Calculated properties

r2SCAN predicts that an ordered alloy with Y on 1 of 16 W sites in W [Im-3m] (neutral W15Y cell of symmetry Pm-3m, in tension along [100], other stresses relaxed) has a strain perpendicular to both the pulling direction and [010] at 15% axial extension of -4.3 % and a strain perpendicular to both the pulling direction and [010] at 17.5% axial extension of -5.1 %.